Q: What does LDA give for a (001)-cut slab of Mg2Zr2Zn (approximately 10 Å thick, indexed in the ordered unit cell, with Cd on the outermost Mg sites)?
A: The D(E) averaged from about 0.2 eV below to about 0.2 eV above EF is 0.665 states/eV per atom.

Q: What does MACE-MPA-0 (machine-learned potential) give for In2HfSiO7 in Cm, No. 8?
A: The volume is 14 A^3/atom.

Q: What does HSE give for a neutral Ca-on-Sb antisite defect in Ca2BiSbO6 in R3, No. 146 (relative to the pure elements, supercell of 40 atoms) (remark: doubtful: it includes the strain energy of another functional's geometry)?
A: The E_f is 0.7 eV.

Q: What does MS-B86bl give for a neutral Pt-on-Mo antisite defect (site 3 of 5) in ordered W0.5Mo2.5Ir2Pt in Pmm2, No. 25 (relative to the pure elements, supercell of 48 atoms) (remark: doubtful: it includes the strain energy of another functional's geometry)?
A: The E_f is 0.1 eV.

Task: estimate the TASK result for TiCo in Pnma, No. 62.
Answer: D(E) averaged from about 0.2 eV below to about 0.2 eV above EF 0.789 states/eV per atom

Task: estimate the LDA result for the (010) surface of Ca2PbSnO6 in P21/c (11.6 Å film) (remark: doubtful: it includes the strain energy of another functional's geometry).
Answer: surface energy σ 1.4 J/m²

Task: estimate the r²SCAN result for a P-on-Te substitution in CuHg2GaTe4 in I-42m, No. 121 (1/16 substitution).
Answer: a-axis lattice constant 6.188 Å, cell parameter along the c axis 12.72 Å, ⟨dNN⟩ (dopant site, 4-fold coordination) 2.384 Å and change in average atomic volume -2.462 %

Task: estimate the HSE result for a neutral Yb vacancy (14-fold site) in Yb5Cu2Cd in I4/mcm (32-atom cell) (remark: doubtful).
Answer: D(E) averaged from about 0.4 eV below to about 0.4 eV above EF 0.495 states/eV per atom